Computed values

1. RhCl(CO)2 on the Al/Rh-terminated (110) surface of RhAl at an initial C2H5 coverage of 4.0 nm⁻², 1.01 nm² cell: rev-vdW-DF2 d_Rh–Cl of the adsorbed species 2.42 Å